Calculated properties

1. hafnium zirconium oxide Hf7ZrO16 in I-4m2, (112) slab, top layer half a layer of O, then half a layer of Hf, half a layer of O and 4 O, from the bulk band edges: HSE06 electron affinity 1.2 eV
2. niobium germanide NbGe2 in P6_222, dilute Ga solute: r2SCAN (remark: it replaces Ge) solution energy E_sol at solute saturation -0.07 eV, solute relaxation volume 0.2 Å³ per solute atom